Calculated properties

Calculations on a neutral Mg antisite on the Te site (Mg$_{Te}$) (site 4 of 6) in trigonal Mg$_{3}$HgZn$_{2}$Te$_{6}$ (space group P3m1) (36-atom host supercell, chemical potentials taken from the elemental phases) with LDA (remark: doubtful) yield a defect formation energy of 4.68 eV. Calculations on the (010) surface of Mg6S5Se (space group C2/m) (11.1 Å film) with WC yield an ionization energy of 5.08 eV. With PBEsol, we obtain for a (0001) slab of Au$_{3}$Sb$_{2}$ (ca. 8 Å thick, outermost gold exchanged for platinum) a mean distance to the nearest neighbour of 2.637 Å, a height between the outermost atoms of 6.253 Å and a distance from a replaced site to the nearest atom of the rest of the film of 2.575 Å. With r2SCAN-L, we obtain for monoclinic La$_{2}$AgSi$_{2}$ (space group C2/m) a density of states within about 0.4 eV of the Fermi level of 0.646 states/eV per atom.